DFT results

1. TiYAl$_2$O$_6$ (P4/mmm): r²SCAN (remark: doubtful: it includes the strain energy of another functional's geometry) formation enthalpy -3.0 eV atom⁻¹
2. zinc-blende GeC (F-43m), +1% biaxial strain in the (001) plane: PBE calculated E$_g$ 1.5 eV
3. SnGeO$_4$ (Cmmm): PBE bulk modulus K 171 GPa
4. K$_4$AgAuSbAs (Cm), biaxial ε$_∥$ = +1.5%, (001) plane: B3PW91 calculated E$_g$ 2.0 eV
5. Ti3Mo3C4Si2 (P-3m1): PBEsol calculated E$_g$ 0.0 eV
6. WSiC2 (P3m1), +1% biaxial strain in the (0001) plane, other dimensions held: PBEsol (remark: doubtful: the average over energy may be far from the value at the Fermi level itself, and can even change the other way) density of electronic states g(E) within roughly 0.2 eV on either side of the Fermi level 0.354 states/eV per atom
7. FeMnCuNi (Pmmm), at the lattice parameters of FeMnPdNi: PW91 density of electronic states g(E) within roughly 0.2 eV on either side of the Fermi level 1.065 states/eV per atom, Fermi-surface average of v$_F$ 2.781 10⁵ m/s, near-E$_F$ spin polarization -67.95 %, maximum spin magnetic moment on a single atom 3.403 μ_B
8. Ba$_3$ZrTi$_2$O$_9$ (P4/mmm), biaxial ε$_∥$ = +1%, (001) plane: PBEsol lattice strain Δd/d$_0$ of the (001) planes -0.589 %